Calculated properties

| crystal | system | theory | average distance between the defect Al atom and 3 neighboring O atoms [Å] |
|---|---|---|---|
| α-quartz SiO2 | As–Al complex (As_Si–Al_Si), charge state 0, C1 symmetry | RPBE at r2SCAN's lattice | 1.730 |